Computed values

crystal & case & method & remark & result \\
\hline
amorphous In-Ga-Zn oxide (In:Ga:Zn = 2:1:3) & O atom (bonded to 2 In and 2 Zn; 3.83 Å from the defect) at an O vacancy holding one H (charge -1; as H on metal; the missing O was bonded to 2 In and 2 Zn; nearest metals Zn at 1.5 Å, In at 1.7 Å, Zn at 2.1 Å, In at 2.5 Å and In at 3.5 Å) & r²SCAN & such values missed their lab check; a learned potential made the glass; it may ionize in a larger cell; metals trap two of the electrons, and in HSE06 such forms are almost never as stable as charge +1 & electric quadrupole coupling constant C_Q of the O-17 nucleus -2.25 MHz; electric-field-gradient (EFG) asymmetry η 0.79 \\
aqueous-phase rupture of the Si–O linkage by the HF/H3O⁺ pair in tin silicate modeled as the cluster SiF3-OSn(OH)3 & extra explicit H2O: 3, etchant: 1 mol/L, preassociated, mechanism: associative & PBE0-D3(BJ)/SMD//B3LYP-D4 & this method missed its lab check; includes the metal's uptake of water; the metal may hold too few waters; forms with a further bridge, which can be much lower, were left out & G(INT3, adduct) − G(separated reactants) at 25 °C -48.5 kJ mol⁻¹; ΔG(TS4) vs. separated reactants (Si-O breaks, H transfer, 25 °C) -19.3 kJ mol⁻¹; G(product complex) − G(separated reactants) at 25 °C -37.2 kJ mol⁻¹ \\